{"compound": "initially bare Cu(111), then modified (added H: 4.6 per nm²)", "system": "recoil ejection of Cu from the surface, kick along the outward normal to the Cu atom, which has 9 Cu-Cu and 2 Cu-H bonds to the surface and lies 0.91 Å below the highest atom, 0.66 nm² cell at 0 K", "method": "r2SCAN molecular dynamics", "remark": "not checked against measurements", "estimated outward kinetic energy Ek retained by the copper atom after ejection by a recoil of 5.359 eV [eV]": 0.02, "kinetic energy left in the outward centre-of-mass motion of CuH once free of the surface, estimated for a recoil of 5.825 eV [eV]": 0.59, "kinetic energy left in the outward centre-of-mass motion of CuH once free of the surface, estimated for a recoil of 7.261 eV [eV]": 1.84}